According to r²SCAN+rVV10, the reaction [C2H5O]* + HfCp(NMe2)3 → NMe2* + [C2H5O]Hf(C5H5)(NMe2)2 (HfCp(NMe2)3 = (cyclopentadienyl)tris(dimethylamido)hafnium) at a full inhibitor layer of ethanol (bound by EtOH → C2H5O* + ½ H2; 5.7 per nm²) on clean (0001) facet of Ru (1.57 nm² surface unit cell) (remark: not checked against measurements) has a reaction energy to the adsorbed products, relative to the separated reactants of -0.41 eV and a reaction energy from the separated reactants to the separated products of 0.00 eV.

According to optB88-vdW//rev-vdW-DF2, Al(CH₃)₂(a) + MoO₂Br₂(a) → Al(CH₃)₂Br(a) + MoO₂Br(a) on a Mo(321) surface (remark: this method puts whole depositions too far uphill) has a ΔE_rxn (species adsorbed separately) of 0.05 eV.

According to r²SCAN+rVV10, the etch step *OH + *OH → *O + H2O(g) (H2O forming from OH and a neighbouring OH; once the site has reacted with 2 HBr) on bare tetragonal SrTiO3(001), SrO-ended (1.21 nm² cell) (remark: not checked against measurements; the initial surface may have a lower form; the product is barely a minimum) has a reaction energy to the adsorbed products, before desorption of 0.39 eV.

At the RPBE//rev-vdW-DF2 level, the reaction dmap* + O* → CH3N(CH2)CH2CH(CH3)O* + OH* on Ni(111) (dmap: 1-dimethylamino-2-propoxide) (remark: not checked against measurements) shows a ΔE_rxn (species adsorbed separately) of 0.46 eV.

According to r²SCAN on r²SCAN+rVV10 geometries, the reaction Si-O + HF → Si-F + H-O of one molecule with one Si-O bond in FSG (SiOF) with 7 at.% F (modeled as Si₃₆F₈O₆₈) (mean of representative bonds, n = 3) (remark: the same calculation in r2SCAN+rVV10 missed its lab check on reaction energies; the glass is a bond-switching model) has an energy of the product minus that of the free molecule plus the empty glass of 0.04 eV.

According to ωB97M-V//r²SCAN+rVV10, the reaction [C5H7O2]* + Hf(NMe2)4 → NMe2* + [C5H7O2]Hf(NMe2)3* (Hf(NMe2)4 = tetrakis(dimethylamido)hafnium) at a full inhibitor layer of acetylacetone (enol) (bound by Hacac + OH* → C5H7O2* + H2O; 3.6 per nm²), less one molecule per cell, on a-Al₂O₃ (7.2 OH/nm²) (1.11 nm² surface unit cell) (remark: not checked against measurements; one patch of a glass that a learned potential made; the slab has a lower form) has a reaction energy to the adsorbed products, relative to the separated reactants of 0.26 eV.

At the optB88-vdW//rev-vdW-DF2 level, the reaction Ta(N(CH3)2)3(NH)* → Ta(N(CH3)2)3* + NH* on N-terminated ε-TaN(10-11) (remark: this method puts whole depositions too far uphill) shows a ΔE_rxn (species adsorbed separately) of 0.06 eV.

At the RPBE//rev-vdW-DF2 level, CH₃N(C)CHC* → CH₃NC* + CHC* on Co(0001) (remark: not checked against measurements) shows a ΔE_rxn (species adsorbed separately) of -0.05 eV.

According to r²SCAN+rVV10, the reaction aniline → NHPh* + H* (by N-H scission, opening one of the surface's Si-O bonds) on (101) surface of α-cristobalite SiO₂ at a coverage of 4.9 NH₂ nm⁻² (1.63 nm² surface unit cell) (remark: not checked against measurements; the slab has a lower form; the surface is metastable, as it has a lower form) has a reaction energy to the adsorbed products, relative to the separated reactants of 0.76 eV.

According to RPBE//rev-vdW-DF2, *SiCl₂N(CH₃)₂ → *SiClN(CH₃)₂ + *Cl on CoSi₂(111) (Si-terminated) (remark: not checked against measurements) has a ΔE_rxn (species adsorbed separately) of 0.33 eV.

According to r²SCAN on r²SCAN+rVV10 geometries, the reaction Si-CH3 + H2S → Si-SH + CH4 of one molecule with one Si-CH3 bond in a-SiCN:H (39 at.% H, Si₃₆N₂₂C₂₈H₅₄) (for one representative 1.86 Å Si–C bond, attacked Si coordinated by 2 N and 2 C, leaving C by 3 H and 1 Si, at 110°, 111° and 112° to the breaking bond) (remark: the same calculation in r2SCAN+rVV10 missed its lab check on reaction energies; the glass is a bond-switching model) has a net reaction energy (zero at infinitely separated molecule and glass, byproduct evolved as free gas, exothermic negative) of -0.78 eV.

According to HSE06-D3(BJ)//r²SCAN+rVV10, the reaction O-H* + HfCp2Cl2 → O-Hf(C5H5)2Cl* + HCl (HfCp2Cl2 = dichlorobis(cyclopentadienyl)hafnium) at a full inhibitor layer of acetylacetone (enol) (bound by Hacac + OH* → C5H7O2* + H2O; 3.3 per nm²), less one molecule per cell, on amorphous HfO2 with 6.7 OH per nm² (1.19 nm² cell) (remark: not checked against measurements; a spectator ligand has slipped on or left its metal; one patch of a glass that a learned potential made) has a reaction energy from the separated reactants to the separated products of 2.49 eV.

At the r²SCAN+rVV10//rev-vdW-DF2 level, the reaction MoO2Cl2* + Si* → MoO2Cl* + SiCl* on Si-terminated tetragonal MoSi2(112) (remark: this method puts whole depositions too far uphill; the surface itself rearranges) shows a ΔE_rxn (species adsorbed separately) of -0.73 eV.

At the RPBE//rev-vdW-DF2 level, the reaction Me-amd* → CH3NC(CH3)NCH2* + H* on Al/Rh-terminated RhAl(110) (Me-amd: N,N'-dimethylacetamidinate) (remark: not checked against measurements) shows a ΔE_rxn (species adsorbed separately) of 0.13 eV.

According to r²SCAN+rVV10, the reaction [C4H9S]* + MoO2Br2 → Br* + [C4H9S]MoO2Br at a full inhibitor layer of butanethiol (bound by BuSH → C4H9S* + ½ H2; 5.6 per nm²) on bare TiN(100) (1.78 nm² cell) (remark: not checked against measurements; other bonds change too; the reference layer relaxed to a lower form) has a reaction energy from the separated reactants to the separated products of 0.83 eV.

At the HSE06-D3(BJ)//r²SCAN+rVV10 level, the etch step *Zn + *OH + HF(g) → *Zn-F + H2O(g) (HF turning OH into H2O) on hydroxylated wurtzite ZnO(0001), with 5.6 bridging OH per nm² (surface unit cell of 1.08 nm²) (remark: not checked against measurements; the polar slab has an unscreened field; the product is barely a minimum) shows a reaction energy from the separated reactants to the adsorbed products, before desorption of -1.16 eV and a ΔE_des of the gaseous product of 0.76 eV.

According to optB88-vdW//rev-vdW-DF2, SiF₄* dissociation into SiF₃* and F* on the Si-terminated C49-TiSi₂(021) surface (a < c < b) (remark: not checked against measurements) has a ΔE_rxn (species adsorbed separately) of -0.43 eV.

At the rev-vdW-DF2//r²SCAN+rVV10 level, the etch step (*Si)2SiF2 + F(g) → (*Si)SiF3 + *Si• (F• breaking the Si-Si back bond; once the site has reacted with 1 F2) on Si(111) terminated with one F per outermost Si atom (surface unit cell of 1.15 nm²) (remark: not checked against measurements; an adsorbed atom starts beneath the surface; the path was followed in a higher electronic state) shows an energy change from the separated reactants to the product of -4.36 eV.

According to RPBE//r²SCAN+rVV10, the reaction Hacac → acac* + H* (by O-H scission; Hacac = acetylacetone (enol)) on clean (111) facet of Cu (0.88 nm² surface unit cell) (remark: not checked against measurements) has a ΔE, separated reactants → adsorbed products, annealed surface of 1.01 eV.

At the RPBE//rev-vdW-DF2 level, the dissociation of adsorbed CH₃ into adsorbed CH₂ and H on the Al/Ni-terminated NiAl(110) surface (remark: not checked against measurements) shows a ΔE_rxn (species adsorbed separately) of 0.53 eV.

At the RPBE//rev-vdW-DF2 level, the reaction SiH2F* → SiHF* + H* on Si-terminated NiSi2(111) (remark: not checked against measurements) shows a ΔE_rxn (species adsorbed separately) of 0.06 eV.

According to rev-vdW-DF2, *CH₃C(O)CC(CH₃)O → *CH₃CCC(CH₃)O + *O on RuAl(100) (Al-terminated) (remark: not checked against measurements) has a ΔE_rxn (species adsorbed separately) of 0.40 eV.

According to optB88-vdW//rev-vdW-DF2, the elementary step CHNH₂* + * → CNH₂* + H* on tetragonal WSi₂(112) with Si termination (remark: not checked against measurements; the surface itself rearranges) has a ΔE_rxn (species adsorbed separately) of -0.13 eV.

At the rev-vdW-DF2 level, the elementary step CHC* → CH* + C* on Al₃Ti(110) with Al termination (remark: not checked against measurements) shows a ΔE_rxn (species adsorbed separately) of 0.39 eV.

At the r²SCAN+rVV10//rev-vdW-DF2 level, the loss of one H atom from adsorbed CHNHC to the Ir(111) surface, leaving CHNC* and H* (remark: not checked against measurements) shows a ΔE_rxn (species adsorbed separately) of 0.22 eV.

According to optB88-vdW//r²SCAN+rVV10, the reaction O-H* + Ru(PhEt)(Et-chd) → O-Ru(PhEt)(Et-chd·H)* (Ru(PhEt)(Et-chd) = (1-ethyl-1,4-cyclohexadiene)(ethylbenzene)ruthenium) on hydroxylated m-ZrO₂(-111) with 4.5 bridging OH/nm² (1.33 nm² surface unit cell) (remark: not checked against measurements) has a reaction energy to the adsorbed products, relative to the separated reactants of -0.48 eV.

According to r²SCAN+rVV10, the reaction H* + H* → H2(g) (recombinative desorption) at neighbouring atoms of two dimers in one row (Si-H and Si-H) on Si₀.₇₅Ge₀.₂₅(001)-(2×1) at the Si in-plane lattice parameter (ε = −1.0%), otherwise clean (surface cell area 2.36 nm²) (remark: not checked against measurements; one random arrangement of the alloy) has a reaction energy to the separated products of 1.78 eV, a reaction energy to the adsorbed products, before desorption of 1.71 eV and an energy of desorption of the gaseous product of 0.07 eV.

At the r²SCAN+rVV10 level, the reaction O-H* + Hf(NMe2)4 → O-Hf(NMe2)3* + HNMe2 (first ligand exchange) on a-InGaZnO₄ with 6.9 OH/nm² (surface cell area 1.16 nm²) (remark: not checked against measurements; one patch of a glass that a learned potential made) shows a reaction energy from separated reactants to separated products of -1.57 eV, an energy change from the separated reactants to the separated products, at the energetically preferred site found of -2.52 eV, a reaction energy from separated reactants to adsorbed products, before desorption of -2.57 eV and an energy of desorption of the gaseous product of 1.00 eV.

According to optB88-vdW//rev-vdW-DF2, the reaction HF* + O* → OH* + F* on Al-terminated θ-CuAl2(001) (remark: not checked against measurements) has a ΔE_rxn (species adsorbed separately) of -0.96 eV.

At the rev-vdW-DF2 level, the elementary step Nb(CH₃)₃Cl₂* + SiI₃* → Nb(CH₃)₃Cl* + SiClI₃* on Si-terminated NbSi₂(10-12) (remark: this method puts whole depositions too far uphill) shows a ΔE_rxn (species adsorbed separately) of 0.83 eV.

At the rev-vdW-DF2//r²SCAN+rVV10 level, the reaction N-H* + HfI4 → N-HfI3* + HI on β-Si₃N₄(0001) surface terminated with 6.0 OH nm⁻² and 6.0 NH nm⁻² (1.50 nm² surface unit cell) (remark: not checked against measurements; other bonds change too; the slab has a lower form) shows a reaction energy to the adsorbed products, relative to the separated reactants of 0.16 eV, a reaction energy from the separated reactants to the separated products of 0.50 eV and an energy required to desorb the gaseous product of 0.34 eV.

At the RPBE//r²SCAN+rVV10 level, the reaction SiH2Cl* + H* → SiH2* + HCl(g) (elimination from an adsorbed fragment; the group's Cl leaves with the other site's H) at an atom of a step's edge and the lower terrace's nearest (C-SiH2Cl and Si-H) on H-covered 4H-SiC(0001) with bilayer steps, apart from the reacting sites (surface cell area 2.62 nm²) (remark: not checked against measurements; the reference surface relaxed to a lower form) shows a reaction energy to the separated products of 1.01 eV, a reaction energy to the adsorbed products, before desorption of 1.06 eV and an energy of desorption of the gaseous product of -0.05 eV.